DFT results

crystal	system	functional	remark	reacting C-H distance at the transition state [Å]	reacting H-W distance at the transition state [Å]	reacting C-W distance at the transition state [Å]
bare W(110) slab	reaction Hf(NEtMe)4 → C12H31HfN4* + H* (by C-H scission; Hf(NEtMe)4 = tetrakis(ethylmethylamido)hafnium) at a full inhibitor layer of aniline (bound by aniline → C6H6N* + ½ H2; 2.7 per nm²), less one molecule per cell,, surface cell area 1.48 nm²	r2SCAN+rVV10	an unconfirmed saddle	1.54	1.82	2.56